We ran r2SCAN meta-GGA on the Li2SrAg2P2 (10-11) surface (R-3m, no. 166) (thickness t = 3.7 Å) and found that its surface energy per unit area is 1.05 J m⁻².

We ran rVV10 on Hf4PtSe6Te4 (P3m1, no. 156) and found that its elastic stiffness c33 is 35.38 GPa, its elastic stiffness c44 is 11.77 GPa and its polycrystalline Poisson's ratio ν (Hill average) is 0.247.

When a Cu-for-Pd substitution (Cu_Pd) (next to 3 Co and 9 Pd) in Co2PdNi (P3m1, no. 156) (25% Cu substitution) is calculated with DFT-LDA (remark: doubtful: the average over energy may be far from the value at the Fermi level itself, and can even change the other way), the mean density of states in a window of roughly ±0.4 eV centred on E_F is 1.124 states/eV per atom.

We ran r2SCAN meta-GGA on the IrRhZnAl (110) surface (F-43m, no. 216) (thickness t = 6.3 Å) and found that its average nearest-neighbour interatomic distance is 2.540 Å, its film thickness (nucleus to nucleus) is 4.562 Å and its minimum distance between any two atoms is 2.502 Å.

We ran DFT (PBEsol) on a Li-for-Mg substitution (Li_Mg) in ordered Mg0.5Hg0.5Te (P3m1, no. 156) (1-in-9 replacement) and found that its energy of substitution is 0.68 eV.

When a neutral V vacancy (site 1 of 2) in V4Mo3 (R-3m) (28-atom cell, V-rich) is calculated with HSE06 hybrid DFT (remark: doubtful: it includes the strain energy of another functional's geometry), the ΔE_f is 3.66 eV.

We ran DD-RSH-CAM on Sc3In2GaN6 (P-3m1, no. 164) and found that its calculated largest gap near E_F is 1.916 eV and its calculated energy gap between occupied and unoccupied states is 1.916 eV.

When a Cd-for-Al substitution (Cd_Al) in Co2Al2Si (P-3m1, no. 164) (1-in-12 replacement) is calculated with r2SCAN meta-GGA, the energy of substitution is 1.93 eV.

We ran HSE06 hybrid DFT on MnReAl (I4mm) (remark: doubtful: it includes the strain energy of another functional's geometry) and found that its mixing enthalpy with respect to I4/mmm Mn2Al and I4/mmm Re2Al is -20.98 meV atom⁻¹.

When ScTe2 (C2/m, no. 12) is calculated with r²SCAN-L, the mean density of states in a window of roughly ±0.4 eV centred on E_F is 0.359 states/eV per atom.

We ran rVV10 on PoSbBr (P3m1, no. 156) and found that its mean atomic volume is 34.8 Å³ per atom.

When a Si-for-Ga substitution (Si_Ga) (site 3 of 3) in ordered Ga0.375Al0.625P0.5As0.5 (P1, no. 1) (1-in-6 replacement) is calculated with HLE17, the calculated largest gap near E_F is 1.687 eV and the calculated energy gap between occupied and unoccupied states is 0.000 eV.

When MnCo2Al (Fm-3m) is calculated with DFT (PBEsol), the spin polarisation of the electronic states near the Fermi level is 68.58 % and the maximum local spin moment is 2.588 μB.

We ran HISS on the La3CSb (10-10) surface (P63/mmc, no. 194) (thickness t = 12.1 Å) and found that its work function is 3.04 eV.

We ran DFT (PBEsol) on a Zn-for-In substitution (Zn_In) in InBiO4 (P2/c, no. 13) (1-in-4 replacement) and found that its calculated energy gap between occupied and unoccupied states is 0.000 eV.

We ran r2SCAN meta-GGA on a Ti-for-Mn substitution (Ti_Mn) (6-fold site) in Mn5NiS8 (I-4m2, no. 119) (1-in-10 replacement) (remark: doubtful: it includes the strain energy of another functional's geometry) and found that its energy of substitution is -1.96 eV.

When CsAg3Se2 (C2/m, no. 12) is calculated with HSE06 hybrid DFT, the calculated band-gap energy is 0.99 eV.

When a Cd-for-Ta substitution (Cd_Ta) in trirutile nickel tantalate (1-in-8 replacement) is calculated with SOGGA, the total magnetization of the cell is 5.002 μB and the maximum local spin moment is 1.331 μB.

When CaCuBi (P4/nmm) is calculated with HSE06 hybrid DFT, the mean density of states in a window of roughly ±0.2 eV centred on E_F is 0.060 states/eV per atom.

We ran MS1 on a neutral Ta vacancy (Vac_Ta) (site 1 of 2) in HfTa2VC3 (R3m, no. 160) (28-atom supercell, elemental reference states) (remark: doubtful: it includes the strain energy of another functional's geometry) and found that its ΔE_f is 3.87 eV.

When Cd substituting for In (next to 2 As and 2 P) in In3Ga2P4As (I-4m2) (1 in 9) is calculated with r2SCAN meta-GGA, the energy of substitution is 1.02 eV.

When the NbNiSi2 (100) surface (P4/nmm, no. 129) (thickness t = 7.1 Å) is calculated with HISS (remark: doubtful), the work function is 4.49 eV.

We ran SevenNet-l3i5 (machine-learned potential) on neutral interstitial H (H_i) in Mg2FeGa3 (P63/mmc, no. 194) (36-atom supercell, elemental reference states) and found that its ΔE_f is 0.10 eV.

We ran r2SCAN meta-GGA on a neutral Ta vacancy (V_Ta) in TaTi2Si3 (P2/m, no. 10) (36-atom supercell, elemental reference states) and found that its ΔE_f is 1.70 eV.